Relaxed structures from a DFT study of these cases, among others:
- the reaction OH(surface) + HBr(g) → Br(surface) + H2O(g) on a rearranged form of hydroxylated hexagonal La2O3(0001), with OH, after replacing 0.8 OH per nm² by Br
- the reaction OH(surface) + 1/2 Br2(g) → Br(surface) + 1/2 O2(g) + 1/2 H2(g) on a rearranged form of hydroxylated hexagonal La2O3(0001), with OH, after replacing 0.8 OH per nm² by Br
- the reaction OH(surface) + HBr(g) → Br(surface) + H2O(g) on a rearranged form of hydroxylated hexagonal La2O3(0001), with OH, after replacing 2.5 OH per nm² by Br
- the reaction OH(surface) + 1/2 Br2(g) → Br(surface) + 1/2 O2(g) + 1/2 H2(g) on a rearranged form of hydroxylated hexagonal La2O3(0001), with OH, after replacing 2.5 OH per nm² by Br
- the reaction OH(surface) + HBr(g) → Br(surface) + H2O(g) on a rearranged form of hydroxylated hexagonal La2O3(0001), with OH, after replacing 5.0 OH per nm² by Br
- the reaction OH(surface) + 1/2 Br2(g) → Br(surface) + 1/2 O2(g) + 1/2 H2(g) on a rearranged form of hydroxylated hexagonal La2O3(0001), with OH, after replacing 5.0 OH per nm² by Br
- the removal of one surface atom as LaBr3(g) on a rearranged form of hydroxylated hexagonal La2O3(0001), with OH, after replacing 5.0 OH per nm² by Br
- the reaction OH(surface) + HBr(g) → Br(surface) + H2O(g) on a rearranged form of hydroxylated hexagonal La2O3(0001), with OH, after replacing 7.5 OH per nm² by Br

They can include metastable forms and reference structures, such as a clean host or a free molecule. Learned potentials proposed many of the starting structures, and made any amorphous part.

The surface at one coverage (BrH11La36O59), relaxed in r2SCAN+rVV10 with the first 45 atoms held:
107
Lattice="11.7859 0 0 -5.893 10.2069 0 0 0 32" pbc="T T F"
O 1.963 1.134 2
O 5.891 1.134 2
O 9.82 1.134 2
O -0.001 4.536 2
O 3.927 4.536 2
O 7.856 4.536 2
O -1.966 7.938 2
O 1.963 7.938 2
O 5.891 7.938 2
La -0.001 2.267 2.603
La 3.928 2.267 2.603
La 7.856 2.267 2.603
La -1.965 5.67 2.603
La 1.963 5.67 2.603
La 5.892 5.67 2.603
La -3.93 9.072 2.603
La -0.001 9.072 2.603
La 3.928 9.072 2.603
O 3.926 0 4.106
O 7.855 0 4.106
O 11.784 0 4.106
O 1.962 3.402 4.106
O 5.891 3.402 4.106
O 9.82 3.402 4.106
O -0.002 6.805 4.106
O 3.926 6.805 4.106
O 7.855 6.805 4.106
La 1.96 1.131 5.585
La 5.888 1.131 5.585
La 9.817 1.131 5.585
La -0.005 4.533 5.585
La 3.924 4.533 5.585
La 7.853 4.533 5.585
La -1.969 7.936 5.585
La 1.96 7.936 5.585
La 5.888 7.936 5.585
O -0.004 2.265 6.241
O 3.924 2.265 6.241
O 7.853 2.265 6.241
O -1.968 5.668 6.241
O 1.96 5.668 6.241
O 5.889 5.668 6.241
O -3.933 9.07 6.241
O -0.004 9.07 6.241
O 3.924 9.07 6.241
O 5.851 1.085 7.986
O 1.915 1.154 7.98
O 3.963 4.537 8.049
O 5.885 7.954 7.981
O 9.883 1.123 8.089
O 7.8 4.581 8.085
O -1.887 7.885 8.125
O 1.939 7.948 8.158
O -0.024 4.549 8.311
La 3.885 2.234 8.666
La 7.838 2.232 8.701
La 5.848 5.759 8.742
La -3.897 9.066 8.668
La 0.014 9.131 8.695
La 0.022 2.216 8.795
La -2.061 5.633 8.753
La 2.067 5.652 8.755
La 3.969 9.051 8.76
O -5.534 10.088 10.046
O 4.007 6.89 10.072
O 5.815 2.872 10.17
O 7.808 0.355 10.324
O 2.337 3.241 10.289
O -4.081 7.206 10.321
O 3.63 0.18 10.393
O 9.225 3.25 10.405
H 5.849 3.681 10.736
H 5.538 10.039 10.729
O -1.699 5.901 11.143
O 1.619 5.887 11.145
O -0.044 8.642 11.056
O -0.138 2.154 11.408
O 5.854 5.221 11.363
O 4.237 9.372 11.492
La 2.133 8.102 11.748
La 5.822 0.823 11.753
La 2.01 1.35 11.807
La 3.604 4.692 11.807
La 5.852 7.659 11.809
La -2.158 8.072 11.826
La 9.477 1.371 11.928
La -0.061 4.46 11.917
La 8.074 4.721 11.88
O 4.182 2.455 12.624
O 7.296 2.566 12.757
O -4.491 9.418 12.784
O 3.86 6.769 13.177
O 1.78 3.594 13.31
O 7.907 6.699 13.298
O 1.803 10.044 13.262
O -1.92 3.613 13.373
O -1.645 9.952 13.394
H 4.08 2.225 13.555
H -4.075 9.271 13.639
H 7.43 2.378 13.691
H 3.657 6.82 14.115
Br 0.016 6.909 14.077
H -3.717 6.748 14.243
H -1.233 9.535 14.159
H 1.547 9.791 14.154
H 1.758 3.723 14.261
H -1.872 3.825 14.31

The surface at one coverage (Br3H9La36O57), relaxed in r2SCAN+rVV10 with the first 45 atoms held:
105
Lattice="11.7859 0 0 -5.893 10.2069 0 0 0 32" pbc="T T F"
O 1.963 1.134 2
O 5.891 1.134 2
O 9.82 1.134 2
O -0.001 4.536 2
O 3.927 4.536 2
O 7.856 4.536 2
O -1.966 7.938 2
O 1.963 7.938 2
O 5.891 7.938 2
La -0.001 2.267 2.603
La 3.928 2.267 2.603
La 7.856 2.267 2.603
La -1.965 5.67 2.603
La 1.963 5.67 2.603
La 5.892 5.67 2.603
La -3.93 9.072 2.603
La -0.001 9.072 2.603
La 3.928 9.072 2.603
O 3.926 0 4.106
O 7.855 0 4.106
O 11.784 0 4.106
O 1.962 3.402 4.106
O 5.891 3.402 4.106
O 9.82 3.402 4.106
O -0.002 6.805 4.106
O 3.926 6.805 4.106
O 7.855 6.805 4.106
La 1.96 1.131 5.585
La 5.888 1.131 5.585
La 9.817 1.131 5.585
La -0.005 4.533 5.585
La 3.924 4.533 5.585
La 7.853 4.533 5.585
La -1.969 7.936 5.585
La 1.96 7.936 5.585
La 5.888 7.936 5.585
O -0.004 2.265 6.241
O 3.924 2.265 6.241
O 7.853 2.265 6.241
O -1.968 5.668 6.241
O 1.96 5.668 6.241
O 5.889 5.668 6.241
O -3.933 9.07 6.241
O -0.004 9.07 6.241
O 3.924 9.07 6.241
O 9.87 1.105 8.03
O 5.932 1.168 8.044
O 7.829 4.503 8.048
O 3.928 4.568 7.96
O 5.927 8.005 8.022
O 1.891 1.062 8.117
O 1.87 7.873 8.132
O 0.006 4.569 8.162
O -1.959 7.939 8.326
La 7.925 2.233 8.742
La -0.03 2.302 8.748
La 3.896 2.288 8.726
La 2.042 5.598 8.696
La 5.869 5.719 8.689
La 3.858 9.024 8.662
La -2.049 5.572 8.765
La -3.946 9.053 8.788
La 0.025 9.202 8.759
O 9.767 3.319 10.081
O 5.46 3.723 10.184
O 2.178 10.141 10.17
O 2.345 3.321 10.307
O 4.192 6.839 10.314
O 4.107 0.584 10.433
O 7.47 6.508 10.405
O 5.058 9.664 10.654
H 6.116 3.256 10.755
H 11.622 0.15 10.864
O 1.571 5.89 11.03
O -0.033 8.686 11.133
O 0.11 1.842 11.163
O -1.648 5.846 11.172
O -4.034 9.213 11.253
O 7.448 2.46 11.387
La 9.601 1.306 11.745
La 0.034 4.31 11.742
La 2.087 7.993 11.701
La 8.135 4.642 11.812
La 3.683 4.709 11.782
La 5.953 7.729 11.869
La -2.055 8.007 11.884
La 5.905 0.8 11.954
La 2.238 1.243 11.965
O 5.934 5.244 12.658
O 4.406 2.548 12.768
O -1.922 3.403 13.121
O 3.798 7.01 13.137
O 2.085 10.118 13.121
O 1.851 3.576 13.221
O -1.871 10.011 13.344
H 5.949 5.419 13.607
H 4.198 2.518 13.708
Br 11.571 0 13.94
Br 0.231 6.772 13.952
H -1.814 3.423 14.077
H 1.723 3.796 14.149
H 3.696 7.095 14.09
H 2.269 9.964 14.054
Br -3.689 6.845 14.19
H -1.956 9.774 14.273

The surface at one coverage (Br3H9La36O57), relaxed in r2SCAN+rVV10 with the first 45 atoms held:
105
Lattice="11.7859 0 0 -5.893 10.2069 0 0 0 32" pbc="T T F"
O 1.963 1.134 2
O 5.891 1.134 2
O 9.82 1.134 2
O -0.001 4.536 2
O 3.927 4.536 2
O 7.856 4.536 2
O -1.966 7.938 2
O 1.963 7.938 2
O 5.891 7.938 2
La -0.001 2.267 2.603
La 3.928 2.267 2.603
La 7.856 2.267 2.603
La -1.965 5.67 2.603
La 1.963 5.67 2.603
La 5.892 5.67 2.603
La -3.93 9.072 2.603
La -0.001 9.072 2.603
La 3.928 9.072 2.603
O 3.926 0 4.106
O 7.855 0 4.106
O 11.784 0 4.106
O 1.962 3.402 4.106
O 5.891 3.402 4.106
O 9.82 3.402 4.106
O -0.002 6.805 4.106
O 3.926 6.805 4.106
O 7.855 6.805 4.106
La 1.96 1.131 5.585
La 5.888 1.131 5.585
La 9.817 1.131 5.585
La -0.005 4.533 5.585
La 3.924 4.533 5.585
La 7.853 4.533 5.585
La -1.969 7.936 5.585
La 1.96 7.936 5.585
La 5.888 7.936 5.585
O -0.004 2.265 6.241
O 3.924 2.265 6.241
O 7.853 2.265 6.241
O -1.968 5.668 6.241
O 1.96 5.668 6.241
O 5.889 5.668 6.241
O -3.933 9.07 6.241
O -0.004 9.07 6.241
O 3.924 9.07 6.241
O 5.925 1.166 7.965
O 3.968 4.545 7.964
O 1.872 1.078 8.081
O 9.876 1.089 8.105
O 7.818 4.515 8.063
O 0.014 4.579 8.139
O -1.923 7.926 8.136
O 5.881 8.011 8.108
O 1.905 7.9 8.154
La 3.894 2.244 8.661
La 7.875 2.211 8.728
La 0.004 2.324 8.737
La -2.062 5.614 8.734
La 2.067 5.61 8.713
La 5.849 5.714 8.711
La -3.875 9.046 8.732
La -0.002 9.191 8.716
La 3.841 9.029 8.759
O -1.888 3.421 9.914
O -3.89 6.861 9.934
O 7.718 0.134 10.117
O 3.998 6.607 10.125
O 4.046 0.448 10.277
O 5.503 3.156 10.293
O 2.401 3.264 10.278
H 9.191 3.384 10.605
H 7.553 6.205 10.589
H 6.154 3.706 10.775
O 1.498 5.821 11.098
O -0.099 8.552 11.08
O 0.002 1.914 11.203
O 4.212 9.224 11.176
O -4.229 9.251 11.188
O 7.946 2.68 11.533
O 6.312 5.431 11.479
O -2.009 5.637 11.621
La 5.998 0.931 11.65
La 3.774 4.71 11.654
La 2.059 7.988 11.73
La 2.13 1.218 11.797
La -0.026 4.353 11.919
La 5.865 7.796 11.919
La -2.126 7.999 11.925
La 9.725 1.139 12
La 8.008 4.595 12.834
O 4.053 0.032 13.088
O 2.047 3.474 13.096
O 3.829 6.765 13.102
O 1.876 10.105 13.12
O -1.727 3.239 13.5
O -3.975 7.054 13.461
H 4.143 0.148 14.039
Br 5.408 3.118 13.965
H 2.194 3.497 14.047
Br 0.106 6.861 14.046
H 3.683 6.692 14.051
H 1.7 9.991 14.059
Br -5.846 10.174 14.099
H -4.028 7.514 14.306
H -1.349 3.021 14.359

The surface at one coverage (Br6H6La36O54), relaxed in r2SCAN+rVV10 with the first 45 atoms held:
102
Lattice="11.7859 0 0 -5.893 10.2069 0 0 0 32" pbc="T T F"
O 1.963 1.134 2
O 5.891 1.134 2
O 9.82 1.134 2
O -0.001 4.536 2
O 3.927 4.536 2
O 7.856 4.536 2
O -1.966 7.938 2
O 1.963 7.938 2
O 5.891 7.938 2
La -0.001 2.267 2.603
La 3.928 2.267 2.603
La 7.856 2.267 2.603
La -1.965 5.67 2.603
La 1.963 5.67 2.603
La 5.892 5.67 2.603
La -3.93 9.072 2.603
La -0.001 9.072 2.603
La 3.928 9.072 2.603
O 3.926 0 4.106
O 7.855 0 4.106
O 11.784 0 4.106
O 1.962 3.402 4.106
O 5.891 3.402 4.106
O 9.82 3.402 4.106
O -0.002 6.805 4.106
O 3.926 6.805 4.106
O 7.855 6.805 4.106
La 1.96 1.131 5.585
La 5.888 1.131 5.585
La 9.817 1.131 5.585
La -0.005 4.533 5.585
La 3.924 4.533 5.585
La 7.853 4.533 5.585
La -1.969 7.936 5.585
La 1.96 7.936 5.585
La 5.888 7.936 5.585
O -0.004 2.265 6.241
O 3.924 2.265 6.241
O 7.853 2.265 6.241
O -1.968 5.668 6.241
O 1.96 5.668 6.241
O 5.889 5.668 6.241
O -3.933 9.07 6.241
O -0.004 9.07 6.241
O 3.924 9.07 6.241
O 5.891 1.167 7.97
O 3.936 4.519 7.984
O 7.826 4.528 7.971
O 1.876 1.083 8.112
O 9.903 1.093 8.097
O 5.882 8.03 8.082
O 0.002 4.559 8.216
O -1.931 7.909 8.214
O 1.934 7.903 8.229
La 3.906 2.238 8.714
La 7.879 2.259 8.71
La -2.082 5.593 8.725
La 2.07 5.592 8.74
La 5.883 5.707 8.699
La -3.893 9.033 8.741
La 3.884 9.056 8.748
La -0.001 9.211 8.73
La -0.007 2.312 8.779
O 7.755 0.362 10.244
O 5.879 3.493 10.173
O 7.596 6.567 10.228
O 4.061 0.328 10.279
O 2.355 3.259 10.293
O 9.433 3.298 10.282
O 4.201 6.535 10.309
H 5.922 3.295 11.121
O 1.609 5.819 11.13
O -1.588 5.867 11.079
O 0.037 8.59 11.053
O 4.239 9.248 11.103
O -4.217 9.265 11.106
O -0.015 2.005 11.186
La -2.096 7.995 11.749
La 5.933 0.692 11.827
La 3.666 4.688 11.763
La 8.118 4.758 11.761
La 2.118 7.995 11.766
La 2.08 1.215 11.859
La 9.657 1.179 11.885
La -0.017 4.417 11.864
La 5.94 7.81 11.893
O 4.338 2.437 12.413
O 7.436 2.495 12.411
O 5.886 5.246 12.552
O -3.736 6.893 13.148
O 1.962 9.995 13.172
H 4.254 2.428 13.378
H 7.504 2.522 13.376
H 5.853 5.391 13.507
Br -0.034 6.869 13.849
Br 5.872 10.193 13.907
Br 1.887 3.503 14.044
Br -1.964 3.56 14.081
H -3.564 6.949 14.095
Br 3.772 6.935 14.059
H 1.993 9.799 14.115
Br -1.972 10 14.053

The surface at one coverage (Br6H6La36O54), relaxed in r2SCAN+rVV10 with the first 45 atoms held:
102
Lattice="11.7859 0 0 -5.893 10.2069 0 0 0 32" pbc="T T F"
O 1.963 1.134 2
O 5.891 1.134 2
O 9.82 1.134 2
O -0.001 4.536 2
O 3.927 4.536 2
O 7.856 4.536 2
O -1.966 7.938 2
O 1.963 7.938 2
O 5.891 7.938 2
La -0.001 2.267 2.603
La 3.928 2.267 2.603
La 7.856 2.267 2.603
La -1.965 5.67 2.603
La 1.963 5.67 2.603
La 5.892 5.67 2.603
La -3.93 9.072 2.603
La -0.001 9.072 2.603
La 3.928 9.072 2.603
O 3.926 0 4.106
O 7.855 0 4.106
O 11.784 0 4.106
O 1.962 3.402 4.106
O 5.891 3.402 4.106
O 9.82 3.402 4.106
O -0.002 6.805 4.106
O 3.926 6.805 4.106
O 7.855 6.805 4.106
La 1.96 1.131 5.585
La 5.888 1.131 5.585
La 9.817 1.131 5.585
La -0.005 4.533 5.585
La 3.924 4.533 5.585
La 7.853 4.533 5.585
La -1.969 7.936 5.585
La 1.96 7.936 5.585
La 5.888 7.936 5.585
O -0.004 2.265 6.241
O 3.924 2.265 6.241
O 7.853 2.265 6.241
O -1.968 5.668 6.241
O 1.96 5.668 6.241
O 5.889 5.668 6.241
O -3.933 9.07 6.241
O -0.004 9.07 6.241
O 3.924 9.07 6.241
O 5.896 1.186 7.979
O 7.861 4.519 8.03
O -2.005 7.9 7.999
O 9.838 1.089 8.142
O 3.879 4.483 8.086
O 1.992 7.928 8.05
O 5.912 8.007 8.072
O 1.913 1.16 8.169
O 0.04 4.539 8.155
La 3.965 2.195 8.74
La -0.059 2.299 8.723
La 7.829 2.263 8.681
La -2.005 5.671 8.717
La 2.027 5.727 8.714
La 5.857 5.694 8.747
La 3.918 8.983 8.72
La -3.848 9.067 8.75
La -0.03 9.092 8.697
O 5.839 3.385 9.93
O -3.89 6.851 9.884
O -1.927 3.39 9.98
O 3.976 6.775 10.102
O -1.664 10.055 10.15
O -0.085 7.317 10.407
O 1.496 10.12 10.368
H 6.523 3.555 10.616
H 9.125 3.592 10.596
H 7.644 6.287 10.646
O 1.853 5.281 11.085
O 4.189 9.38 11.107
O 0.205 2.133 11.167
O 3.608 2.471 11.217
O -4.255 9.239 11.242
O 7.799 2.719 11.543
La 2.029 7.902 11.533
La 5.806 1.187 11.649
O -2.255 5.594 11.666
O 6.259 5.599 11.703
La -2.034 7.98 11.676
La 9.732 1.293 11.874
La -0.156 4.543 11.899
La 3.965 4.689 11.876
La 5.761 7.921 12.008
La 2.044 1.101 12.199
La 7.933 4.573 12.995
O -1.686 10.069 13
O 3.702 6.908 13.078
O -1.747 3.271 13.418
Br 0.076 6.994 13.787
Br 1.827 10.129 13.758
H -1.471 9.953 13.934
H 3.449 6.963 14.008
Br 11.528 0.108 14.088
Br 1.826 3.601 14.056
H -1.3 2.994 14.228
Br 5.49 3.127 14.159
Br -3.845 7.375 14.236

The surface at one coverage (Br9H3La36O51), relaxed in r2SCAN+rVV10 with the first 45 atoms held:
99
Lattice="11.7859 0 0 -5.893 10.2069 0 0 0 32" pbc="T T F"
O 1.963 1.134 2
O 5.891 1.134 2
O 9.82 1.134 2
O -0.001 4.536 2
O 3.927 4.536 2
O 7.856 4.536 2
O -1.966 7.938 2
O 1.963 7.938 2
O 5.891 7.938 2
La -0.001 2.267 2.603
La 3.928 2.267 2.603
La 7.856 2.267 2.603
La -1.965 5.67 2.603
La 1.963 5.67 2.603
La 5.892 5.67 2.603
La -3.93 9.072 2.603
La -0.001 9.072 2.603
La 3.928 9.072 2.603
O 3.926 0 4.106
O 7.855 0 4.106
O 11.784 0 4.106
O 1.962 3.402 4.106
O 5.891 3.402 4.106
O 9.82 3.402 4.106
O -0.002 6.805 4.106
O 3.926 6.805 4.106
O 7.855 6.805 4.106
La 1.96 1.131 5.585
La 5.888 1.131 5.585
La 9.817 1.131 5.585
La -0.005 4.533 5.585
La 3.924 4.533 5.585
La 7.853 4.533 5.585
La -1.969 7.936 5.585
La 1.96 7.936 5.585
La 5.888 7.936 5.585
O -0.004 2.265 6.241
O 3.924 2.265 6.241
O 7.853 2.265 6.241
O -1.968 5.668 6.241
O 1.96 5.668 6.241
O 5.889 5.668 6.241
O -3.933 9.07 6.241
O -0.004 9.07 6.241
O 3.924 9.07 6.241
O 9.839 1.11 8.008
O 3.993 4.542 8.005
O 7.766 4.487 7.957
O 0.023 4.585 8.026
O 5.816 7.902 8.001
O 2.004 1.128 8.062
O 5.839 1.14 8.086
O 1.941 7.885 8.085
O -1.913 8.004 8.081
La -2.071 5.639 8.633
La 1.981 5.569 8.641
La 5.972 5.706 8.641
La 7.947 2.202 8.691
La 3.842 2.31 8.674
La -4.041 9.031 8.709
La 0.069 9.116 8.687
La 3.917 9.151 8.755
La 0 2.297 8.883
O 9.694 3.482 9.732
O 7.82 6.781 9.863
O 2.202 3.528 10.002
O 5.829 10.109 9.986
O 1.935 10.15 10.064
Br 3.803 0.066 11.026
Br 3.973 6.505 11.006
Br -0.059 6.399 11.067
Br 6.331 3.472 11.217
O 0.055 2.571 11.414
La -1.953 3.592 11.974
La 11.48 0.371 12.209
La 1.833 3.668 12.179
La 7.665 6.886 12.151
La 1.875 10.121 12.327
O 9.23 1.565 12.59
O 3.839 9.08 12.789
O -4.974 8.78 13.13
O -2.315 7.785 13.339
O 8.616 5.044 13.452
O 1.686 1.577 13.576
O -0.158 4.361 13.74
O 6.068 6.068 13.724
La 4.558 7.645 14.23
Br 5.6 1.173 14.332
La -3.164 9.605 14.34
H 1.419 1.905 14.445
La 6.706 4.144 14.404
H -0.087 3.714 14.453
Br 1.342 7.735 14.521
La -1.507 6.285 14.714
Br 3.553 4.511 14.832
O -2.415 8.097 16.023
Br 5.903 9.745 16.037
Br 8.499 4.681 16.729
H -2.687 8.039 16.942

The surface at one coverage (Br9H3La36O51), relaxed in r2SCAN+rVV10 with the first 45 atoms held:
99
Lattice="11.7859 0 0 -5.893 10.2069 0 0 0 32" pbc="T T F"
O 1.963 1.134 2
O 5.891 1.134 2
O 9.82 1.134 2
O -0.001 4.536 2
O 3.927 4.536 2
O 7.856 4.536 2
O -1.966 7.938 2
O 1.963 7.938 2
O 5.891 7.938 2
La -0.001 2.267 2.603
La 3.928 2.267 2.603
La 7.856 2.267 2.603
La -1.965 5.67 2.603
La 1.963 5.67 2.603
La 5.892 5.67 2.603
La -3.93 9.072 2.603
La -0.001 9.072 2.603
La 3.928 9.072 2.603
O 3.926 0 4.106
O 7.855 0 4.106
O 11.784 0 4.106
O 1.962 3.402 4.106
O 5.891 3.402 4.106
O 9.82 3.402 4.106
O -0.002 6.805 4.106
O 3.926 6.805 4.106
O 7.855 6.805 4.106
La 1.96 1.131 5.585
La 5.888 1.131 5.585
La 9.817 1.131 5.585
La -0.005 4.533 5.585
La 3.924 4.533 5.585
La 7.853 4.533 5.585
La -1.969 7.936 5.585
La 1.96 7.936 5.585
La 5.888 7.936 5.585
O -0.004 2.265 6.241
O 3.924 2.265 6.241
O 7.853 2.265 6.241
O -1.968 5.668 6.241
O 1.96 5.668 6.241
O 5.889 5.668 6.241
O -3.933 9.07 6.241
O -0.004 9.07 6.241
O 3.924 9.07 6.241
O 9.819 1.132 7.989
O 2.01 1.152 8.032
O 7.772 4.484 7.985
O 0.039 4.567 8.032
O 3.958 4.553 8.031
O 5.805 7.891 7.985
O 5.847 1.129 8.095
O 1.937 7.901 8.095
O -1.883 7.985 8.053
La -2.065 5.615 8.638
La -4.027 9.012 8.638
La 3.869 2.308 8.673
La 1.97 5.599 8.673
La 5.964 5.711 8.682
La 0.071 9.113 8.703
La -0.047 2.241 8.761
La 7.936 2.221 8.761
La 3.927 9.164 8.761
O 9.767 3.447 9.835
O 7.843 6.796 9.847
O 5.905 10.137 9.835
O 7.923 0.038 10.145
O 2.272 3.579 10.112
H 1.523 3.147 10.595
Br 5.884 3.397 10.962
Br -0.192 6.593 10.967
Br 3.919 6.799 10.962
Br -2.243 10.145 10.967
O 0.411 2.505 11.486
La 0.337 0.264 12.09
La -1.567 3.561 12.09
La -3.635 6.973 12.107
La 8.027 0.098 12.428
O 8.442 2.295 12.886
H -1.118 8.426 12.923
O 4.244 9.566 12.885
La 1.995 3.42 13.081
O 6.393 5.959 13.232
O -2.71 5.21 13.304
O -4.7 8.656 13.304
O -1.8 8.033 13.479
O 1.86 1.306 13.733
O 0.098 4.359 13.733
La 7.081 3.917 13.968
La 4.968 7.576 13.967
Br 5.52 1.034 14.236
Br 1.69 7.667 14.236
La -1.093 6.047 14.782
La -3.168 9.638 14.782
Br 4.096 4.636 15.075
O -2.384 7.696 16.036
Br 8.802 4.241 16.423
Br 6.109 8.904 16.423
H -2.898 7.399 16.794

The surface at one coverage (Br12La36O48), relaxed in r2SCAN+rVV10 with the first 45 atoms held:
96
Lattice="11.7859 0 0 -5.893 10.2069 0 0 0 32" pbc="T T F"
O 1.963 1.134 2
O 5.891 1.134 2
O 9.82 1.134 2
O -0.001 4.536 2
O 3.927 4.536 2
O 7.856 4.536 2
O -1.966 7.938 2
O 1.963 7.938 2
O 5.891 7.938 2
La -0.001 2.267 2.603
La 3.928 2.267 2.603
La 7.856 2.267 2.603
La -1.965 5.67 2.603
La 1.963 5.67 2.603
La 5.892 5.67 2.603
La -3.93 9.072 2.603
La -0.001 9.072 2.603
La 3.928 9.072 2.603
O 3.926 0 4.106
O 7.855 0 4.106
O 11.784 0 4.106
O 1.962 3.402 4.106
O 5.891 3.402 4.106
O 9.82 3.402 4.106
O -0.002 6.805 4.106
O 3.926 6.805 4.106
O 7.855 6.805 4.106
La 1.96 1.131 5.585
La 5.888 1.131 5.585
La 9.817 1.131 5.585
La -0.005 4.533 5.585
La 3.924 4.533 5.585
La 7.853 4.533 5.585
La -1.969 7.936 5.585
La 1.96 7.936 5.585
La 5.888 7.936 5.585
O -0.004 2.265 6.241
O 3.924 2.265 6.241
O 7.853 2.265 6.241
O -1.968 5.668 6.241
O 1.96 5.668 6.241
O 5.889 5.668 6.241
O -3.933 9.07 6.241
O -0.004 9.07 6.241
O 3.924 9.07 6.241
O 2.001 1.113 8.043
O 5.862 1.127 8.042
O 9.835 1.14 8.012
O 7.778 4.512 7.967
O 3.973 4.57 8.022
O 5.827 7.91 7.979
O 0.013 4.576 8.063
O 1.949 7.865 8.104
O -1.918 7.981 8.066
La 3.869 2.304 8.638
La 5.958 5.719 8.634
La 7.927 2.22 8.698
La 1.966 5.543 8.715
La -2.071 5.646 8.663
La -4.023 9.029 8.699
La 0.068 9.103 8.669
La 3.912 9.159 8.71
La 0.021 2.28 8.89
O 9.654 3.49 9.863
O 5.862 10.078 9.905
O 2.19 3.385 10
O 7.797 6.802 9.993
O 7.816 0.055 10.102
Br 3.971 0.051 10.898
Br 4.073 6.838 10.947
Br 6.023 3.505 11
Br -0.184 6.55 11.022
O 0.006 2.416 11.48
La -1.875 3.586 12.049
La 11.413 0.189 12.109
La 2.164 2.864 12.199
La 7.444 6.779 12.216
La 7.383 0.085 12.318
O 3.489 9.452 12.896
O 8.28 2.146 13.012
O 1.663 0.864 13.144
O 6.181 8.422 13.239
O 8.521 5.024 13.392
O -2.793 7.805 13.624
Br 4.19 4.779 13.943
Br 0.289 4.249 14.232
Br 5.065 1.177 14.261
La 4.15 7.894 14.278
La 7.112 3.474 14.399
Br 1.028 7.904 14.431
La -3.841 9.535 14.686
La -1.865 6.327 14.962
Br 11.061 0.036 15.827
Br 6.729 6.505 15.77
Br 9.103 3.739 16.51
Br -2.011 8.53 16.924

The surface at one coverage (Br12La36O48), relaxed in r2SCAN+rVV10 with the first 45 atoms held:
96
Lattice="11.7859 0 0 -5.893 10.2069 0 0 0 32" pbc="T T F"
O 1.963 1.134 2
O 5.891 1.134 2
O 9.82 1.134 2
O -0.001 4.536 2
O 3.927 4.536 2
O 7.856 4.536 2
O -1.966 7.938 2
O 1.963 7.938 2
O 5.891 7.938 2
La -0.001 2.267 2.603
La 3.928 2.267 2.603
La 7.856 2.267 2.603
La -1.965 5.67 2.603
La 1.963 5.67 2.603
La 5.892 5.67 2.603
La -3.93 9.072 2.603
La -0.001 9.072 2.603
La 3.928 9.072 2.603
O 3.926 0 4.106
O 7.855 0 4.106
O 11.784 0 4.106
O 1.962 3.402 4.106
O 5.891 3.402 4.106
O 9.82 3.402 4.106
O -0.002 6.805 4.106
O 3.926 6.805 4.106
O 7.855 6.805 4.106
La 1.96 1.131 5.585
La 5.888 1.131 5.585
La 9.817 1.131 5.585
La -0.005 4.533 5.585
La 3.924 4.533 5.585
La 7.853 4.533 5.585
La -1.969 7.936 5.585
La 1.96 7.936 5.585
La 5.888 7.936 5.585
O -0.004 2.265 6.241
O 3.924 2.265 6.241
O 7.853 2.265 6.241
O -1.968 5.668 6.241
O 1.96 5.668 6.241
O 5.889 5.668 6.241
O -3.933 9.07 6.241
O -0.004 9.07 6.241
O 3.924 9.07 6.241
O 7.776 4.526 7.928
O 5.849 7.909 7.95
O 9.78 1.104 8.019
O 3.964 4.559 8.047
O 2.006 1.125 8.057
O 5.877 1.088 8.101
O 0.023 4.591 8.065
O -1.885 7.978 8.067
O 1.936 7.909 8.168
La 7.91 2.315 8.62
La 3.837 2.303 8.702
La 1.968 5.538 8.729
La -2.079 5.627 8.696
La 5.968 5.726 8.662
La -4.015 9.029 8.732
La -0.003 9.069 8.665
La 4.015 9.11 8.659
La -0.019 2.279 8.937
O 9.603 3.478 9.773
O 7.809 6.786 9.889
O 5.864 10.049 9.888
O 2.113 3.409 10.013
Br -1.938 10.189 10.899
Br 8.092 0.13 10.975
Br 6.173 3.603 10.985
Br 4.171 6.932 11.028
Br -0.138 6.181 11.206
O -0.204 2.379 11.439
La 9.53 3.272 12.039
La 11.41 0.114 12.163
La 7.511 6.724 12.244
La 1.813 3.129 12.262
O 1.624 1.031 12.947
O 8.833 5.073 13.3
O 6.583 8.59 13.291
O -2.501 7.841 13.351
O 8.064 2.243 13.531
O 3.927 9.614 13.874
O 6.074 5.868 13.996
Br 4.41 2.392 14.179
La 7.804 0.172 14.252
Br 1.996 6.784 14.32
La -3.234 9.79 14.256
La -1.22 6.403 14.35
Br -0.268 3.477 14.548
La 7.169 4.008 14.746
La 4.995 7.712 14.714
Br -0.585 9.081 15.763
Br -3.067 5.855 16.596
Br -5.118 9.348 16.577
Br 7.695 1.739 16.758
